Compound & Method & ΔH_mix relative to Co3S4 (Fd-3m) and Cu3S4 (Fd-3m) [meV atom⁻¹] \\
\hline
spinel Co2CuS4 & SevenNet-0 (machine-learned potential) & -110.5 \\